| Formula | System | Theory | Remark | Result |
|---|---|---|---|---|
| a-In-Ga-O (cation ratio In:Ga = 1:5) | In atom (bonded to 4 O; to 5 O without the defect; 3.83 Å from the defect) at an O vacancy holding one H (charge +1; as H on metal; the missing O was bonded to 3 Ga; nearest metals Ga at 1.9 Å, Ga at 2.1 Å, Ga at 2.4 Å, Ga at 3.4 Å and Ga at 3.6 Å) | LAK on r2SCAN geometries | such values missed their lab check, which had only other elements; a learned potential made the glass; includes a lasting rearrangement of the glass; the sign means little, as η is near 1 | nuclear quadrupole interaction constant C_Q(¹¹⁵In) -328 MHz |
| non-crystalline In–Ga–Zn oxide with [In]:[Ga]:[Zn] = 2:3:1 | In atom (bonded to 6 O; to 5 O without the defect; 3.56 Å from the defect) at an O vacancy with one H 2.1 Å away (charge -1; as H on metal; the missing O was bonded to 1 In and 2 Ga; the metals nearest to the vacant site are Ga at 1.6 Å, Ga at 1.6 Å, In at 2.3 Å, Ga at 3.5 Å and Ga at 3.8 Å) | DFT (r2SCAN) | such values missed their lab check, which had only other elements; a learned potential made the glass; metals trap two of the electrons, and in HSE06 such forms are almost never as stable as charge +1 | nuclear quadrupole interaction constant C_Q(¹¹⁵In) -325 MHz; electric field gradient asymmetry parameter 0.30 |
| amorphous In2O3 | In atom (bonded to 5 O; 2.56 Å from the defect) at interstitial H (charge -1; as a hydroxyl; nearest metals In at 2.6 Å, In at 2.7 Å, In at 2.7 Å, In at 2.9 Å and In at 3.5 Å) | LAK on r2SCAN geometries | such values missed their lab check, which had only other elements; a learned potential made the glass; it may ionize in a larger cell; metals trap two of the electrons, and in HSE06 such forms are almost never as stable as charge +1; includes a lasting rearrangement of the glass | nuclear quadrupole interaction constant C_Q(¹¹⁵In) 361 MHz |
| amorphous InGaZnO4 of low density (5.24 g/cm³) | In atom (bonded to 5 O; 3.69 Å from the defect) at interstitial H (charge +1; as a hydroxyl; nearest metals Ga at 2.4 Å, Ga at 2.6 Å, In at 2.8 Å, In at 3.1 Å and Zn at 3.3 Å) | HSE06 on r2SCAN geometries | such values missed their lab check, which had only other elements; a learned potential made the glass; includes a lasting rearrangement of the glass | nuclear quadrupole interaction constant C_Q(¹¹⁵In) -252 MHz |
| non-crystalline In–Ga–Zn oxide with [In]:[Ga]:[Zn] = 3:2:1 | In atom (bonded to 5 O; to 6 O without the defect; 2.88 Å from the defect) at an O vacancy holding two H (charge 0; as two H on metals; the missing O was bonded to 2 In and 2 Ga; nearest metals Ga at 1.6 Å, Ga at 1.9 Å, In at 2.9 Å, In at 3.4 Å and In at 3.5 Å) | LAK on r2SCAN geometries | such values missed their lab check, which had only other elements; a learned potential made the glass; includes a lasting rearrangement of the glass | nuclear quadrupole interaction constant C_Q(¹¹⁵In) -189 MHz |
| a-In-Zn-O (cation ratio In:Zn = 1:1) | In atom (bonded to 5 O; 2.78 Å from the defect) at an O vacancy (charge +2; the missing O was bonded to 4 In; nearest metals In at 2.6 Å, In at 2.7 Å, In at 2.7 Å, In at 2.8 Å and Zn at 3.4 Å) | DFT (r2SCAN) | such values missed their lab check, which had only other elements; a learned potential made the glass; includes a lasting rearrangement of the glass; the sign means little, as η is near 1 | nuclear quadrupole interaction constant C_Q(¹¹⁵In) 162 MHz; electric field gradient asymmetry parameter 0.97 |
| a-In-Zn-O (cation ratio In:Zn = 5:1) | In atom (bonded to 5 O and 1 H; to 5 O without the defect; 2.27 Å from the defect) at interstitial H (charge -1; as H on metal; nearest metals In at 1.8 Å, In at 2.3 Å, In at 2.5 Å, In at 3.1 Å and In at 3.1 Å) | LAK on r2SCAN geometries | such values missed their lab check, which had only other elements; a learned potential made the glass; usually not the lowest form at this charge; includes a lasting rearrangement of the glass; the sign means little, as η is near 1 | nuclear quadrupole interaction constant C_Q(¹¹⁵In) 284 MHz |
| amorphous In-Ga oxide (In:Ga = 3:1) | In atom (bonded to 5 O and 1 H; to 5 O without the defect; 1.96 Å from the defect) at an O vacancy holding one H (charge +1; as H on metal; the missing O was bonded to 3 In and 1 Ga; nearest metals Ga at 2.0 Å, In at 2.1 Å, In at 2.2 Å, In at 2.4 Å and In at 3.6 Å) | DFT (r2SCAN) | such values missed their lab check, which had only other elements; a learned potential made the glass; the sign means little, as η is near 1 | nuclear quadrupole interaction constant C_Q(¹¹⁵In) 216 MHz; electric field gradient asymmetry parameter 0.97 |
| non-crystalline In–Ga–Zn oxide with [In]:[Ga]:[Zn] = 2:1:3 | In atom (bonded to 6 O; 2.91 Å from the defect) at interstitial H (charge +1; as a hydroxyl; nearest metals Ga at 2.2 Å, Zn at 2.4 Å, Zn at 2.6 Å, Ga at 2.9 Å and In at 2.9 Å) | HSE06 on r2SCAN geometries | such values missed their lab check, which had only other elements; a learned potential made the glass | nuclear quadrupole interaction constant C_Q(¹¹⁵In) 164 MHz |
| a-In-Zn-O (cation ratio In:Zn = 2:1) | In atom (bonded to 6 O; 3.61 Å from the defect) at an O vacancy holding two H (charge 0; as two H on metals; the missing O was bonded to 1 In and 2 Zn; nearest metals Zn at 2.0 Å, In at 2.1 Å, Zn at 2.3 Å, In at 3.4 Å and In at 3.4 Å) | DFT (r2SCAN) | such values missed their lab check, which had only other elements; a learned potential made the glass; the sign means little, as η is near 1 | nuclear quadrupole interaction constant C_Q(¹¹⁵In) 165 MHz; electric field gradient asymmetry parameter 0.92 |
| non-crystalline In–Ga–Zn oxide with [In]:[Ga]:[Zn] = 10:1:1 | In atom (bonded to 6 O at 2.12 to 2.50 Å) (the higher in coupling of 2 such), pristine structure from quench run 6 | LAK on r2SCAN geometries | such values missed their lab check, which had only other elements; a learned potential made the glass | nuclear quadrupole interaction constant C_Q(¹¹⁵In) 157 MHz |
| non-crystalline In–Ga–Zn oxide with [In]:[Ga]:[Zn] = 3:1:2 | In atom (bonded to 6 O; 3.85 Å from the defect) at an O vacancy with one H 2.0 Å away (charge -1; as H on metal; the missing O was bonded to 3 In; the metals nearest to the vacant site are In at 1.7 Å, In at 1.7 Å, In at 2.2 Å, Ga at 3.6 Å and Ga at 3.6 Å) | HSE06 on r2SCAN geometries | such values missed their lab check, which had only other elements; a learned potential made the glass; metals trap two of the electrons, and in HSE06 such forms are almost never as stable as charge +1 | nuclear quadrupole interaction constant C_Q(¹¹⁵In) 204 MHz |
| non-crystalline In–Ga–Zn oxide with [In]:[Ga]:[Zn] = 4:1:1 | In atom (bonded to 5 O at 2.07 to 2.26 Å), pristine structure from quench run 7 | LAK on r2SCAN geometries | such values missed their lab check, which had only other elements; a learned potential made the glass | nuclear quadrupole interaction constant C_Q(¹¹⁵In) -135 MHz |
| a-In-Ga-O (cation ratio In:Ga = 1:2) | In atom (bonded to 6 O at 2.10 to 2.39 Å), pristine structure from quench run 7 | LAK on r2SCAN geometries | such values missed their lab check, which had only other elements; a learned potential made the glass | nuclear quadrupole interaction constant C_Q(¹¹⁵In) 147 MHz |
| a-In-Ga-O (cation ratio In:Ga = 2:1) | In atom (bonded to 5 O; 3.90 Å from the defect) at an O vacancy holding two H (charge 0; as two H on metals; the missing O was bonded to 1 In and 2 Ga; nearest metals Ga at 2.0 Å, Ga at 2.1 Å, In at 2.4 Å, In at 2.9 Å and Ga at 3.6 Å) | HSE06 on r2SCAN geometries | such values missed their lab check, which had only other elements; a learned potential made the glass | nuclear quadrupole interaction constant C_Q(¹¹⁵In) 175 MHz |
| non-crystalline In–Ga–Zn oxide with [In]:[Ga]:[Zn] = 1:2:1 | In atom (bonded to 5 O at 2.04 to 2.35 Å), pristine structure from quench run 5 | r2SCAN with semicore states | such values missed their lab check, which had only other elements; a learned potential made the glass | nuclear quadrupole interaction constant C_Q(¹¹⁵In) 393 MHz |